| formula | case | method | isotropic hyperfine parameter A_iso of ¹⁴N [MHz] | ¹⁴N dipolar HFCC A_dip (A∥ = A_iso + 2A_dip) [MHz] | Voronoi atomic spin population ρ [electrons] | net s-electron spin within the atom's projector augmented-wave sphere [electrons] | atomic p spin population ρp (PAW sphere) [electrons] |
|---|---|---|---|---|---|---|---|
| β-Si3N4 | V_N-Mg_Si pair, charge -2, spin 1/2, on the N site with 3 Si at a mean 1.73 Å, about Cs symmetry, nucleus: N with 2 Si at 1.66 Å and 1 Mg at 2.00 Å, 3.05 Å from the atom with the most spin | HSE06 | 6.78 | 0.73 | 0.018 | 0.002 | 0.008 |